Simulation summary

diamond cubic silicon, silicon monovacancy (V_Si), q = +2
functional: PBEsol (partly with r2SCAN force constants) + T-matrix
remark: not checked against measurements; the change in the bonds probably reaches beyond the atoms calculated; from a small supercell, whose images affect the defect strongly; a lower structure may have been missed; this charge state may not be the stable one; rough, as an atom is too loosely held to be harmonic; sensitive to a small gap between the defect's levels
phonon frequency at the scattering resonance: 1.9 THz

4H-silicon carbide in P6$_3$mc, #186, Te dopant on a C site (Te$_{\mathrm{C}}$), 4H polytype, quasicubic carbon site, +2 charge state
functional: HSE06 (partly with r2SCAN force constants) + T-matrix
remark: not checked against measurements; the defect's scattering is probably a little low; a weak resonance can come from the cell's size; from a small supercell, whose images affect the defect strongly
phonon frequency at the scattering resonance: 3.6 THz

cubic boron nitride, O interstitial defect (O$_{\mathrm{i}}$), neutral charge state
functional: PBEsol (partly with r2SCAN force constants) + T-matrix
remark: not checked against measurements; from a small supercell, whose images affect the defect strongly
phonon frequency at the scattering resonance: 6.6 THz

zinc-blende GeSi in F-43m, interstitial Cu, ordered model, charge +1
functional: PBEsol (partly with r2SCAN force constants) + T-matrix
remark: not checked against measurements; the real, disordered material conducts heat much less well
phonon frequency at the scattering resonance: 1.6 THz

c-boron arsenide, W dopant on a B site (W$_{\mathrm{B}}$), q = -1, W displaced from the lattice site on relaxation, similar to a vacancy–interstitial complex
functional: HSE06 (partly with r2SCAN force constants) + T-matrix
remark: not checked against measurements; rough, as its electronic state depends on the k-points; rough, as it relaxed to another structure than r2SCAN's; that move may be an artifact of one k-point
phonon frequency at the scattering resonance: 2.9 THz

c-boron phosphide, Cu interstitial defect (Cu$_{\mathrm{i}}$), q = +1
functional: PBEsol (partly with r2SCAN force constants) + T-matrix
remark: not checked against measurements
phonon frequency at the scattering resonance: 3.8 THz

alpha-alumina, Sc dopant on an Al site (Sc$_{\mathrm{Al}}$), neutral charge state
functional: r2SCAN + T-matrix
remark: not checked against measurements
phonon frequency at the scattering resonance: 6.1 THz

zincblende indium arsenide in F$\bar{4}$3m, #216, arsenic monovacancy (V_As), q = +1
functional: HSE06 (partly with r2SCAN force constants) + T-matrix
remark: not checked against measurements; the defect's scattering is probably a little low; a weak resonance can come from the cell's size; a lower structure may have been missed; this charge state may not be the stable one
phonon frequency at the scattering resonance: 2.5 THz

zincblende gallium arsenide in F$\bar{4}$3m, #216, Cd dopant on a Ga site (Cd$_{\mathrm{Ga}}$), q = -1
functional: r2SCAN + T-matrix
remark: not checked against measurements; the defect's scattering is probably a little low; a weak resonance can come from the cell's size
phonon frequency at the scattering resonance: 1.7 THz

magnesium oxide in Fm$\bar{3}$m, #225, Se dopant on an O site (Se$_{\mathrm{O}}$), neutral charge state
functional: PBEsol (partly with r2SCAN force constants) + T-matrix
remark: not checked against measurements
phonon frequency at the scattering resonance: 4.9 THz

wurtzite gallium nitride in P6$_3$mc, #186, Sr dopant on a Ga site (Sr$_{\mathrm{Ga}}$), q = -1
functional: PBEsol (partly with r2SCAN force constants) + T-matrix
remark: not checked against measurements; the defect's scattering is probably a little low; a weak resonance can come from the cell's size; from a small supercell, whose images affect the defect strongly
phonon frequency at the scattering resonance: 2.6 THz

C in Fd-3m, Mn on C's site, charge -1
functional: HSE06 (partly with r2SCAN force constants) + T-matrix
remark: not checked against measurements; from a small supercell, whose images affect the defect strongly
phonon frequency at the scattering resonance: 8.8 THz

indium gallium zinc oxide in R3m, #160, W dopant on an In site (W$_{\mathrm{In}}$), ordered structure, +3 charge state
functional: r2SCAN + T-matrix
remark: not checked against measurements; the defect's scattering is probably a little low; a weak resonance can come from the cell's size; the change in the bonds probably reaches beyond the atoms calculated; the real, disordered material conducts heat much less well
phonon frequency at the scattering resonance: 1.6 THz

β-silicon nitride in P6$_3$/m, #176, Fe dopant on a Si site (Fe$_{\mathrm{Si}}$), charge state -1, 5 unpaired electrons
functional: HSE06 (partly with r2SCAN force constants) + T-matrix
remark: not checked against measurements; the defect's scattering is probably a little low; a weak resonance can come from the cell's size; leaves out scattering by the defect's spin or reorientation; this method makes the pure crystal's conductivity far too high
phonon frequency at the scattering resonance: 5.3 THz